Simulation summary

formula; system; theory; remark; average phonon-defect scattering rate at 2 THz due to force-constant changes only [ns⁻¹]; average phonon-defect scattering rate at 3 THz due to force-constant changes only [ns⁻¹]; average phonon-defect scattering rate at 4 THz due to force-constant changes only [ns⁻¹]; average phonon-defect scattering rate at 6 THz due to force-constant changes only [ns⁻¹]; average phonon-defect scattering rate at 8 THz due to force-constant changes only [ns⁻¹]; average phonon-defect scattering rate at 12 THz due to force-constant changes only [ns⁻¹]
zincblende SiC; Ti dopant on a C site (Ti_C), charge +2, Ti relaxed off the site, like an interstitial beside a vacancy, no free-carrier scattering, 1e20 defects/cm³; PBEsol (partly with r2SCAN force constants) + T-matrix and Boltzmann transport; "the same calculation in r2SCAN missed its lab check on dopants that give free carriers; the defect's scattering is probably a little low; from a small supercell, whose images affect the defect strongly"; 0.53; 3.4; 17; 250; 210; 230